Calculated properties

| Compound | Case | Method | Remark | Binding energy of the Mo 3d5/2 photoemission line (zero at the Fermi level, calibrated using one measured line) [eV] | Binding energy offset of the molybdenum 3d5/2 photoemission peak from the substrate's own peak [eV] |
|---|---|---|---|---|---|
| Mo(110) (clean surface) | surface Mo atom (bonded to H and 10 Mo, and to C and Al of the adsorbate; 0.1 Å above the adsorbate-free surface's top heavy atom; one of 3 alike) beside intact adsorbed AlEt3, areal coverage of 0.89 per square nanometer | PBEsol ΔSCF on r2SCAN+rVV10 geometries | its lab check passed, but had no case like this; at best metastable, as a reacted form is lower | 227.78 | -0.12 |